DFT results

The neutral N self-interstitial (N_i) in Ga2Al4N5P [#156] (36-atom cell) was studied in HSE, where its density of states within about 0.4 eV of the Fermi level equals 0.054 states/eV per atom. Within SOGGA, a neutral K monovacancy (V_K) in K2Li3I5 [#12] (30-atom cell) is found to have a calculated widest gap near the Fermi level of 3.867 eV and a calculated gap between filled and empty levels of 0.000 eV. Within vdW-DF3-opt2, Cd substituting for In (next to 3 As and 1 Sb) in In3GaAsSb3 [R3m] (1 in 12) is found to have a substitution energy of 0.34 eV. CsRb3Pb4Br12 [#229] was studied in HSE, where its calculated band gap equals 2.32 eV. Within GGA-PBEsol, the (101) surface of BaInAlTe4 [P4/nbm] (8.1 Å film) is found to have an ionization energy of 5.17 eV. A (10-10)-oriented film of Sc3RhCu2 (about 8 Å thick ({211} on the underlying cubic axes), with Ag for the outermost Cu) was studied in HSE, where its calculated band gap equals 0.00 eV. A neutral Ni monovacancy (V_Ni) (next to 5 Si and 3 Ti) in Ti2CoNi2Si4 [#156] (36-atom cell) was studied in r²SCAN, where its density of states within about 0.4 eV of the Fermi level equals 0.339 states/eV per atom. A neutral Al antisite on the Sc site (Al_Sc) in ScAuAl [#190] (36-atom cell, from the pure elements) was studied in MACE-MPA-0 (machine-learned potential) (remark: doubtful), where its formation energy equals 1.29 eV. A neutral Mg interstitial in Mg7TiH16 [Fm-3m] (24-atom cell) was studied in TPSS, where its density of states within about 0.4 eV of the Fermi level equals 0.089 states/eV per atom, its net spin moment of the cell equals 0.167 μB and its largest spin moment on one atom equals 0.154 μB. Within SOGGA, a neutral Be antisite on the As site (Be_As) in BeGePAs [#24] (64-atom cell) is found to have a net spin moment of the cell of 1 μB and a largest spin moment on one atom of 0.140 μB. Zn substituting for Au (next to 7 In and 1 Sb) in Au3In4Sb2 [P3m1] (1 in 12) was studied in r²SCAN, where its density of states within about 0.4 eV of the Fermi level equals 0.329 states/eV per atom. Within HSE12, a Mn dopant on a Fe site (Mn_Fe) in FeCo3PtNi3 [#166] (1 in 4) is found to have a density of states within about 0.4 eV of the Fermi level of 0.256 states/eV per atom, a spin polarisation near the Fermi level of -37.52 %, a net spin moment of the cell of 50.83 μB and a largest spin moment on one atom of 3.991 μB. Within r²SCAN, the (101) facet of CaZn [#221] (10.2 Å film) is found to have a work function of 3.10 eV. Within r²SCAN, an Au dopant on a Mg site (Au_Mg) in MgAg2Zn [#225] (1 in 8) is found to have a lattice constant a of 6.425 Å, a mean distance from the doped site to its 8 nearest neighbours of 2.795 Å and a change in volume per atom of 0.190 %. Within HSE, HZO (HfZrO4) [#88] is found to have a calculated band gap of 5.98 eV. I substituting for Te (site 3 of 4) in NbMo2Se2Te4 [P3m1] (1 in 16) was studied in rVV10, where its substitution energy equals 0.10 eV. Within r2SCAN+D3(BJ)-ATM, Ga3AlP3As [#25] is found to have a calculated widest gap near the Fermi level of 1.742 eV and a calculated gap between filled and empty levels of 1.742 eV. Within BEEF-vdW, the (001) facet of Cu2ZrS3 [#12] (12.8 Å film) is found to have an ionization energy of 4.98 eV. A Bi dopant on a Ni site (Bi_Ni) in HNiOF [#160] (1 in 7) was studied in HSE (remark: doubtful: it includes the strain energy of another functional's geometry), where its substitution energy equals 4.14 eV. Within rVV10, MnS6F2 [#12] (remark: not the ground state) is found to have a largest spin moment on one atom of 4.310 μB. Within SevenNet-0 (machine-learned potential), RuNiPt4 [#38] is found to have a formation energy of 0.02 eV per atom. The (10-10) facet of ScOsGe [#189] (12.0 Å film) was studied in GGA-PBEsol, where its surface energy equals 2.32 J/m². The (010) surface of MgCdHg3Te5 [Imm2] (9.2 Å film) was studied in PET-OMAD-S (machine-learned potential), where its surface energy equals 0.20 J/m². Within r²SCAN, the (11-20) facet of BaSr2Ca4 [#156] (8.0 Å film) is found to have a mean distance to the nearest neighbour of 3.990 Å, a distance between the film's outermost nuclei of 7.255 Å and a shortest distance between two atoms of 3.864 Å.